{"formula": "shorted metal-ferroelectric-metal structure of Pca2_1 HfO2(001) with W(110) as top and bottom electrodes", "case": "8 cation planes thick, bcc W strained to fit the film, abrupt single-domain model, polarization counted from cubic fluorite, with 1/2 H added for each outermost cation at its top interface, polarized away from the top interface", "xc": "r2SCAN+rVV10", "remark": "not checked against measurements; includes any change in the interface's reconstruction", "energy change from the stoichiometric interface (relative to H2 at 0 K, uncorrected) [eV per H added]": -0.53}